MgIn$_3$Sn$_4$ (P4/mmm, no. 123) by DFT-r2SCAN -> mean Bader basin volume (Mg) 7.9 Å³, mean Bader basin volume (In) 25.1 Å³, mean Bader basin volume (Sn) 31.2 Å³
CaLaPt$_4$Sn$_2$ (P$\bar{6}$m2, no. 187) by DFT-r2SCAN -> shear modulus 38.4 GPa, Young's modulus 102 GPa, Poisson ratio 0.32, density 11.7 g/cm³, hydrostatic bulk modulus 89.4 GPa, universal anisotropy index 0.31
CeBi2Cu2O4S2 (I4/mmm) by DFT-HSE06 -> calculated band gap 0.41 eV
Na2Mg2AsP (P4mm) by r²SCAN shifted to the HSE06 gap -> refractive index at 589 nm (across c) 3.06, refractive index at 589 nm (along c) 2.86